| crystal | symmetry | system | method | remark | result |
|---|---|---|---|---|---|
| cubic inverse perovskite Ca<sub>3</sub>GeO | - | under biaxial strain of +2% in the (001) plane | GGA-PBEsol | - | 589 nm reflectivity 38.35 %; RI at 589 nm 3.308; imaginary refractive index (589 nm) 1.704; RI at 193 nm 1.011; imaginary refractive index (193 nm) 1.641 |
| Fr<sub>4</sub>NaAg<sub>3</sub>S<sub>4</sub> | C2/m, #12 | pressurized to 1 GPa | HSEsol | - | computed smallest direct gap 2.804 eV |
| Ag<sub>2</sub>LiSbTe<sub>4</sub> | I-42m, #121 | - | r²SCAN | doubtful: the gap is so narrow that the bands may be inverted | hole effective mass m<sub>h</sub>* harmonically averaged over directions 0.158 m_e |
| Ti<sub>4</sub>GeC<sub>2</sub>Se | P-6m2, #187 | - | GGA-PBEsol | - | DOS within ~0.2 eV of E<sub>F</sub> 0.396 states/eV per atom |
| Fe6BSi2 | P-62m | -1.5% biaxial strain in the (0001) plane | r²SCAN | - | lattice parameter a 6.062 angstrom; unit-cell edge length c 2.990 angstrom; density ρ 7.017 g/cc; mean NN distance 2.232 angstrom; minimum distance from Fe to its nearest neighbors 2.091 angstrom; largest Fe–ligand distance in the first coordination shell 2.990 angstrom |
| Nb<sub>2</sub>MoSe<sub>4</sub>Te<sub>2</sub> | P3m1, #156 | - | rev-vdW-DF2 | - | enthalpy of formation -0.67 eV per atom |
| InAl2 | P-3m1 | -3% biaxial strain in the (0001) plane | WC | - | lowest Γ-point phonon frequency excluding acoustic modes (imaginary reported as negative) 32.46 1/cm |
| Ga<sub>3</sub>PAsSb | P3m1, #156 | - | GGA-PBEsol | - | atomic volume 23.7 A^3/atom |